First-principles data

amorphous Hf₀.₉Sc₀.₁O₁.₉₅/monolayer MoS₂ interface | r²SCAN with hybrid band edges (remark: a learned potential made the glass; this method failed its lab check) | electron barrier: 2.398 eV | hole barrier: 1.575 eV
P63/mmc WSe2(0001) on I-42d ZnSnAs2(101) | r²SCAN+rVV10 with HSE06 band edges | valence offset (film less substrate): -0.20 eV | conduction offset (film less substrate): 0.58 eV